DFT results

Task: estimate the HSE06 result for a Si dangling bond (backed by two Si and one Ge, a centre of the Pb family) with added Br near the interface of SiO2 on Si0.75Ge0.25(001) strained to Si (0.9 Å into the Si0.75Ge0.25 from interface 1) (remark: one site in one model).
Answer: net spin moment (charge state 0) 0.00 μB, length of the Br atom's shortest bond, to Si (charge state 0) 2.232 Å and intrinsic atomic orbital (IAO) charge of the Br atom (charge state 0) -0.19 e

Task: estimate the HISS result for an Al-for-C substitution (AlC) in 4H-carborundum (P63mc) (C_k site, net magnetic moment 1 μB when the charge is +4 and 2 μB when it is +3) (remark: it has rearranged away from the named sites; the spin is unsure; one vibration describes it poorly; an unsure charge correction; such barriers missed their lab check, and real ones can be far lower).
Answer: Marcus capture barrier (electron capture at charge +4) 0.87 eV, classical capture barrier from the configuration-coordinate curves (hole capture at charge +3) 0.14 eV and Marcus capture barrier (hole capture at charge +3) 0.03 eV

Q: What does r2SCAN+rVV10 on rev-vdW-DF2 geometries give for an ordered monolayer of the thiol C6HF5S (R-SH → RS* + H*, R = pentafluorophenyl, H* on a surface anion) on clean (-111) surface of monoclinic ZrO2 (2.25 molecules/nm², 1 per cell) (remark: this kind of calculation missed its lab check; such changes were mostly too negative)?
A: The change in work function on coating (the step in the vacuum level, with no band bending) is 0.27 eV.

Q: What does r2SCAN on r2SCAN+rVV10 geometries give for a freestanding (10-10)-oriented film of wurtzite AlN (P63mc, 6 cation layers thick) (3x2 cell, bare film, Ga-doped at 1 Al sites, cell area 92 Å², dopants in the 2nd cation layer) (remark: the same calculation in r2SCAN+rVV10 missed its lab check)?
A: The segregation energy from the film's middle (negative if favorable) is -0.039 eV per Ga.

Q: What does rev-vdW-DF2 give for N2O* dissociation to NO* and N* on the Rh(111) surface with 1.9 preadsorbed EtCp ligands per nm² (lateral cell area: 1.57 nm²)?
A: The N-N distance in the transition state (breaking bond) is 1.76 Å, the magnitude of the transition state's imaginary frequency (rigid slab) is 65 cm-1, the net Bader charge on the adsorbate in the transition state is -0.82 e and the zero-point correction to the forward barrier is -0.03 eV.

Task: estimate the transition-state theory on PBEsol result for a single Sn adatom at an A step (with a square microfacet) of Hf(0001) (remark: the same calculation in r2SCAN+rVV10 missed its lab check on barriers; the prefactor is assumed, and may be tenfold off).
Answer: rate per path of descending the step by exchange (25 °C) 1.2e+08 s⁻¹, rate per path of descending the step by exchange (100 °C) 7.9e+08 s⁻¹, rate per path of descending the step by exchange (250 °C) 7.2e+09 s⁻¹ and rate per path of descending the step by exchange (400 °C) 2.4e+10 s⁻¹

Q: What does PBEsol on HSE06 geometries give for a Ca-for-Al substitution (CaAl) in corundum (aluminum(III) oxide) (q = 0, S = 1/2, approximately C1 symmetry)?
A: The net spin on all the Al atoms is -0.01 electrons, the net spin on all the Ca atoms is 0.01 electrons and the net spin on all the O atoms is 0.99 electrons.

Task: estimate the PBEsol (partly with r2SCAN force constants) + T-matrix and Boltzmann transport result for interstitial C (C_{i}) in zinc-blende GeSi (F-43m) (modeled as ordered, spin-1/2 defects of charge +1 at 1 × 10²⁶ m⁻³, scattering by free carriers omitted) (remark: the same calculation in r2SCAN missed its lab check on dopants that give free carriers; leaves out scattering by the defect's spin or reorientation; from a small supercell, whose images affect the defect strongly; the real, disordered material conducts heat much less well).
Answer: reduction of the lattice thermal conductivity at 300 K 65 % and added thermal resistivity at 300 K 17 m K/kW

Task: estimate the GGA-PBEsol result for a defect pair of a Sn-for-Ta substitution and a missing Ta atom (SnTa–VTa) in WC-type tantalum(III) nitride (minimum-energy geometry along the jump path) (remark: not checked against measurements).
Answer: local moment on the solute 0.0 μB and change in the total moment from the defect 0.0 μB

Task: estimate the HSE06 result for Mg on Al's site next to a vacancy of O in rhombohedral LaAlO3 (R-3c) (in its lowest form at each charge) (remark: rough, as the host's stress is far from linear; not checked against measurements).
Answer: pressure coefficient of the transition level's height above the valence band (0/-1) 2 meV/GPa and pressure coefficient of the transition level's depth below the conduction band (0/-1) -11 meV/GPa

Q: What does r2SCAN+rVV10//rev-vdW-DF2 give for the reaction NiCp(NO)* → Ni(NO)* + (Cp)* on Si-terminated NiSi2(111) precovered with 15.6 Ni per nm² (lateral cell area: 1.15 nm²) (remark: the same calculation in rev-vdW-DF2 missed its lab check on clean surfaces' barriers; the surface itself rearranges)?
A: The activation barrier from the adsorbed reactant is 0.54 eV and the energy of the transition state relative to the gas-phase reactant is -2.48 eV.

Q: What does PBE0-D3(BJ)/SMD//B3LYP-D4 give for Si-O bond cleavage in SiF3-OH by H2PO4⁻ in aqueous solution (3 extra explicit H2O, [etchant] = 1 M, associative pathway) (remark: this method missed its lab check)?
A: The Gibbs energy barrier at 25 °C (largest rise from the reactants or any minimum reached first) is 43.1 kJ/mol and the log10 of the Eyring rate per bond in s⁻¹ (25 °C, 1 mol/L of etchant) is 5.2.

Task: estimate the r2SCAN with HSE06 band edges result for interstitial Ni (Ni_{i}) in GaAl3P4 (P-43m) (atomically ordered alloy) (remark: a lower state may be missing).
Answer: lowest stable charge 0.00 e

Q: What does PBEsol on rescaled r2SCAN geometries give for interstitial F (F_{i}) in Ti2AlC (P63/mmc) (lowest-energy site, F coordinated by 3 Al and 2 Ti, F from HF with H2 as by-product) (remark: not checked against measurements)?
A: The solution energy (without zero-point energy) is -0.19 eV and the solution energy (with zero-point energy from r2SCAN) is -0.27 eV.

Task: estimate the HSE06 ΔSCF on r2SCAN+rVV10 geometries result for a surface Ti atom (bonded to F and 4 O, and to O of the adsorbate; 1.8 Å below the adsorbate-free surface's top heavy atom) beside reacted MoO2Cl2 (turned into Cl2FMoO2 (with F from the slab, on F and Ti)) on fluorine-passivated anatase TiO2(101), 5.2 terminal + 5.2 bridging F per nm² (surface concentration Γ = 0.86 nm⁻²) (remark: its lab check passed, but had no case like this; its calibration, in a metal, may not carry over; other products may be lower; less sure, as electrons probably drifted into a level that the hole pulls down; functionals disagree widely; less sure for a transition metal in a compound).
Answer: core-level Ti 2p3/2 binding energy (from the vacuum level of the adsorbate-free surface, calibrated to one measured line) 465.88 eV

Q: What does LAK on r2SCAN geometries give for an In atom (bonded to 4 O; to 5 O without the defect; 2.31 Å from the defect) at an O vacancy with one H 2.6 Å away (charge -1; as H on metal; the missing O was bonded to 4 In; the metals nearest to the vacant site are In at 1.8 Å, In at 2.1 Å, In at 2.3 Å, In at 3.0 Å and In at 3.9 Å) in amorphous-phase In2O3 (remark: such values missed their lab check, which had only other elements; a learned potential made the glass; it may ionize in a larger cell; metals trap two of the electrons, and in HSE06 such forms are almost never as stable as charge +1)?
A: The quadrupole coupling C_Q of ¹¹⁵In is -147 MHz.

Task: estimate the r²SCAN result for a Ga atom (bonded to 4 O; 3.75 Å from the defect) at interstitial H (charge -1; as H on metal; nearest metals Ga at 1.6 Å, Ga at 2.3 Å, Ga at 2.4 Å, Ga at 2.8 Å and Ga at 3.0 Å) in amorphous In-Ga oxide (In:Ga = 1:5) (remark: such values missed their lab check; a learned potential made the glass; usually not the lowest form at this charge).
Answer: quadrupole coupling C_Q of ⁷¹Ga -21.0 MHz and field-gradient asymmetry η 0.34

Task: estimate the BEEF-vdW on rescaled rev-vdW-DF2 geometries result for inward diffusion of O at the Si-terminated hexagonal MoSi2(10-11) surface (starting at the energetically preferred surface site and ending at the preferred site in the first 2.15 Å below the surface, 1.4 O atoms/nm²) (remark: not checked against measurements; the saddle leads to a state with a displaced host atom).
Answer: overall barrier (without zero-point energy) 2.64 eV

Q: What does B2GP-PLYP-D3(BJ)//ωB97X-D3(BJ) give for the gas-phase ion-pair formation e⁻ + NbCl5(NCMe) → NbCl5⁻ + MeCN⁺ + e⁻ (NCMe: acetonitrile) (remark: not checked against measurements)?
A: The thermochemical threshold energy at 0 K is 9.81 eV.

Q: What does rev-vdW-DF2 give for a 3-atom Fe cluster on the bare AlN(10-10) surface (most stable configuration found, no reaction with the surface) (remark: the same calculation in r2SCAN+rVV10 missed its lab check)?
A: The binding energy per atom against isolated adatoms (positive if bound) is 0.83 eV, the energy to detach one atom as an isolated adatom is 0.98 eV, the energy per atom relative to the bulk metal is 1.66 eV and the binding energy per atom against free atoms (positive if bound) is 3.37 eV.

Task: estimate the harmonic transition-state theory on RPBE//rev-vdW-DF2 result for the reaction CH3OH* → CH3O* + H* on Ru(0001) precovered with 1.3 DMPD per nm² (1.59 nm² cell, dmpd: 2,4-dimethylpentadienyl) (remark: any barrier to entering the layer is left out).
Answer: log10 of the reaction probability per collision from the gas (300 °C, if the layer doesn't block it) -8.3

Q: What does r2SCAN+rVV10 give for an unsupported (101) nanosheet comprising 8 cationic layers of orthorhombic Pca21-Hf0.5Zr0.5O2 (polarization along c, Hf and Zr on alternating planes, (1×2) surface cell of 74 Å² with 3 OH⁻ bound to the positive side and 3 H⁺ to the negative side) (remark: not checked against measurements; includes the effect of the field from its faces' net charge)?
A: The excess stress per face along the cell's 5.04 Å edge (positive if tensile) is 1.20 N/m and the magnitude of the shear excess stress per face along the cell's 5.04 Å edge is 0.63 N/m.

Task: estimate the r²SCAN result for Ti on Al's site in OsAl (Pm-3m).
Answer: Bader charge of Ti 1.55 e, magnetic moment of Ti 0 μB, relaxation volume 2.5 Å³, shortest Ti-Os distance 2.63 Å and shortest Ti-Al distance 2.99 Å

Q: What does r²SCAN give for an O atom (bonded to 1 Ga and 2 Zn; 3.59 Å from the defect) at interstitial H (charge -1; as a hydroxyl; nearest metals Zn at 2.3 Å, Zn at 2.4 Å, Ga at 2.6 Å, In at 2.6 Å and In at 3.0 Å) in amorphous In-Ga-Zn-O (In:Ga:Zn = 1:3:2) (remark: not checked against measurements; a learned potential made the glass; metals trap two of the electrons, and in HSE06 such forms are almost never as stable as charge +1; without the cell's charged background, about 0.2 eV higher per unit of positive charge; with the core hole its sign may differ)?
A: The initial-state O 1s binding-energy shift (relative to its element's mean in the defect-free film) is 0.15 eV and the initial-state O 1s binding-energy shift (relative to the same atom without the defect) is 0.41 eV.